RhMn5 (space group #38) was studied in RPA@r2SCAN, where its formation energy equals -0.03 eV atom⁻¹.

Within HSE06 hybrid DFT, Nb2Mo5 (space group I4/mmm) is found to have a formation energy of -0.11 eV atom⁻¹.

SnCoIrMn (space group #216) was studied in MS0, where its formation energy equals -0.38 eV atom⁻¹.

Zn4NiPtScLa (space group #38) was studied in r2SCAN+rVV10, where its formation energy equals -0.51 eV atom⁻¹.

Fe2Au6Li (space group C2/m) was studied in mBEEF (remark: doubtful: it includes the strain energy of another functional's geometry), where its formation energy equals -0.16 eV atom⁻¹.

Within r2SCAN+D3(BJ), C10H12N2Se4 (space group #2) (remark: doubtful: it includes the strain energy of another functional's geometry) is found to have a formation energy of -0.02 eV atom⁻¹.

ZrAl2BaO6 (space group #155) was studied in MS1 (remark: doubtful: it includes the strain energy of another functional's geometry), where its formation energy equals -3.03 eV atom⁻¹.

Within GGA-PBEsol, RhRb3H6 (space group #225) is found to have a formation energy of -0.35 eV atom⁻¹.